First-principles data

Compound & Space group & Case & Functional & Remark & Result \\
\hline
Ba2GeO4 & I4/mmm & +1% uniaxial strain along [001] & rigid-ion Morse (force field) & - & lowest optical phonon frequency at Γ (imaginary shown as negative) 101.5 cm^-1 \\
Tl3NbSe4 & I-43m & - & GGA-PBEsol & - & crystal density 7.185 g cm⁻³; ⟨d$_{NN}$⟩ 2.694 Å; lattice constant a 7.788 Å; ⟨d$_{NN}$⟩ (Tl site, 4-fold coordination) 3.183 Å \\
BAl3P3As & Pm & - & GGA-PBEsol & doubtful & static dielectric constant κ 11 \\
Pt$_{2}$Re & No. 63 & - & GGA-PBEsol & - & lowest optical phonon frequency at Γ (imaginary shown as negative) 100.8 cm^-1 \\